Simulation summary

Within r²SCAN on HSE06 geometries, F on O's site next to Lu on Hf's site in monoclinic HfO2 (space group P21/c) (charge -1, spin 1/2, on the O site with 3 Hf at a mean 2.08 Å, about C1 symmetry, nucleus: F with 2 Hf at 2.16 to 2.22 Å, 1 Lu at 2.23 Å and 1 O at 2.48 Å, part of the defect, 2.16 Å from the atom with the most spin) (remark: in a test radical the isotropic part was over 25% off the all-electron value) is found to have an isotropic ¹⁹F hyperfine coupling constant of 17.4 MHz and an axial component b of the fluorine-19 hyperfine interaction (A∥ = a_iso + 2b) of 6.19 MHz. The F–N complex (F_O–N_O) in rutile stannic oxide (space group P42/mnm) (charge +1, spin 1/2, about C2v symmetry, nucleus: F with 3 Sn at 2.16 to 2.24 Å, part of the defect, 2.66 Å from the atom with the most spin) was studied in PBEsol on HSE06 geometries (remark: in a test radical the isotropic part was over 25% off the all-electron value), where its isotropic ¹⁹F hyperfine coupling constant equals -31.9 MHz and its axial component b of the fluorine-19 hyperfine interaction (A∥ = a_iso + 2b) equals 3.86 MHz. Within DD-PBE0 on HSE06 geometries, the F–Hf complex (F_O–Hf_Si) in quartz (silicon dioxide) (space group P3221) (charge 0, spin 1/2, about C1 symmetry, nucleus: F with 1 Hf at 1.99 Å and 1 Si at 2.18 Å, part of the defect, 2.18 Å from the atom with the most spin) (remark: this charge is never the stable one) is found to have an isotropic ¹⁹F hyperfine coupling constant of 575 MHz, an axial component b of the fluorine-19 hyperfine interaction (A∥ = a_iso + 2b) of 203 MHz and an atomic spin population (Voronoi partitioning) of 0.129 electrons. Within DD-PBE0 on HSE06 geometries, the Se–F complex (Se_Si–F_i) in Si (elemental silicon) (charge 0, spin 1/2, about Cs symmetry, nucleus: F with 1 Si at 1.62 Å, part of the defect, 3.13 Å from the atom with the most spin) (remark: probably depends on the cell's size; sensitive to the k-mesh) is found to have an isotropic ¹⁹F hyperfine coupling constant of 20.1 MHz, an axial component b of the fluorine-19 hyperfine interaction (A∥ = a_iso + 2b) of 4.42 MHz and an atomic spin population (Voronoi partitioning) of 0.015 electrons. Within r²SCAN on HSE06 geometries, the F–La complex (F_O–La_Zr) in monoclinic zirconium oxide (space group P21/c) (charge +1, spin 1/2, on the O site with 3 Zr at a mean 2.09 Å, about C1 symmetry, nucleus: F with 2 Zr at 2.10 to 2.25 Å and 1 La at 2.32 Å, part of the defect, 3.11 Å from the atom with the most spin) (remark: a lower, rearranged state exists; in a test radical the isotropic part was over 25% off the all-electron value) is found to have an isotropic ¹⁹F hyperfine coupling constant of -0.54 MHz and an axial component b of the fluorine-19 hyperfine interaction (A∥ = a_iso + 2b) of 1.10 MHz. Within r²SCAN on HSE06 geometries, the C–F complex (C_Al–F_O) in corundum (aluminium oxide) (charge +3, spin 1/2, about C1 symmetry, nucleus: F with 2 Al at 1.86 to 1.87 Å, part of the defect, 2.78 Å from the atom with the most spin) (remark: in a test radical the isotropic part was over 25% off the all-electron value) is found to have an isotropic ¹⁹F hyperfine coupling constant of -7.34 MHz and an axial component b of the fluorine-19 hyperfine interaction (A∥ = a_iso + 2b) of 2.16 MHz. The F–H complex (F_O–H_i) in hafnon (hafnium orthosilicate) (charge +1, spin 1/2, about C1 symmetry, nucleus: F with 1 Si at 1.70 Å and 2 Hf at 2.28 to 2.60 Å, part of the defect, 2.01 Å from the atom with the most spin) was studied in DD-PBE0 on HSE06 geometries (remark: this charge is never the stable one), where its isotropic ¹⁹F hyperfine coupling constant equals 408 MHz, its axial component b of the fluorine-19 hyperfine interaction (A∥ = a_iso + 2b) equals 115 MHz and its atomic spin population (Voronoi partitioning) equals 0.057 electrons. Within HSE06, Be on Si's site next to F on C's site in 4H-SiC (space group P63mc) (4H polytype, charge 0, spin 1/2, on the hexagonal site of Si and the quasi-cubic site of C, about C1 symmetry, nucleus: F with 2 Si at 1.85 Å, part of the defect, 2.58 Å from the atom with the most spin) (remark: this charge is never the stable one; in a test radical the isotropic part was over 25% off the all-electron value) is found to have an isotropic ¹⁹F hyperfine coupling constant of 1444 MHz and an axial component b of the fluorine-19 hyperfine interaction (A∥ = a_iso + 2b) of 58.4 MHz. Within r²SCAN on HSE06 geometries, the F–Y complex (F_O–Y_Zr) in ZrSiO4 (zirconium orthosilicate) (space group I41/amd) (charge +1, spin 1/2, about C1 symmetry, nucleus: F with 1 Si at 1.66 Å, 1 Y at 2.34 Å and 1 Zr at 2.57 Å, part of the defect, 3.02 Å from the atom with the most spin) (remark: in a test radical the isotropic part was over 25% off the all-electron value) is found to have an isotropic ¹⁹F hyperfine coupling constant of -2.43 MHz and an axial component b of the fluorine-19 hyperfine interaction (A∥ = a_iso + 2b) of 3.44 MHz. The F–F complex (F_O–F_O) in rutile titania (space group P42/mnm) (charge +1, spin 1/2, about C1 symmetry, nucleus: F with 3 Ti at 2.12 to 2.14 Å, part of the defect, 4.06 Å from the atom with the most spin) was studied in DD-PBE0 on HSE06 geometries (remark: this charge is never the stable one), where its isotropic ¹⁹F hyperfine coupling constant equals -0.02 MHz, its axial component b of the fluorine-19 hyperfine interaction (A∥ = a_iso + 2b) equals 0.69 MHz and its atomic spin population (Voronoi partitioning) equals 0.000 electrons. Within HSE06, the F–Mn complex (F_N–Mn_Ga) in GaN (gallium(III) nitride) (charge +2, spin 2, about Cs symmetry, nucleus: F with 3 Ga at 2.17 to 2.22 Å and 1 Mn at 2.29 Å, part of the defect, 2.29 Å from the atom with the most spin) (remark: in a test radical the isotropic part was over 25% off the all-electron value) is found to have an isotropic ¹⁹F hyperfine coupling constant of 72.9 MHz and an axial component b of the fluorine-19 hyperfine interaction (A∥ = a_iso + 2b) of 13.8 MHz. The F–vacancy complex (F_O–v_Y) in cubic yttrium(III) oxide (space group Ia-3) (charge -1, spin 1/2, on the Y site with 6 O at a mean 2.28 Å, about C1 symmetry, nucleus: F with 3 Y at 2.26 to 2.41 Å, part of the defect, 5.05 Å from the atom with the most spin) was studied in PBEsol on HSE06 geometries (remark: this charge is never the stable one; in a test radical the isotropic part was over 25% off the all-electron value), where its isotropic ¹⁹F hyperfine coupling constant equals 0.03 MHz and its axial component b of the fluorine-19 hyperfine interaction (A∥ = a_iso + 2b) equals 0.42 MHz.